Simulation summary

Within r2SCAN meta-GGA, Y2MgSn9 in P4/mmm is found to have an electric field gradient Vzz at Y of 0.33 ×10²¹ V/m², an yttrium electric field gradient (EFG) asymmetry parameter of 0.00, an electric field gradient Vzz at Mg of 0.15 ×10²¹ V/m², a magnesium electric field gradient (EFG) asymmetry parameter of 0.00, a magnitude of e²qQ/h at the Mg site of 0.723 MHz and a frequency of the uppermost Mg NQR line of 0.217 MHz.

NbMn4Ru in F-43m was studied in r2SCAN meta-GGA, where its minimum Mn–Mn interatomic distance equals 2.41 Å, its Mn–Ru nearest-neighbor distance equals 2.84 Å and its Nb–Mn nearest-neighbor distance equals 2.84 Å.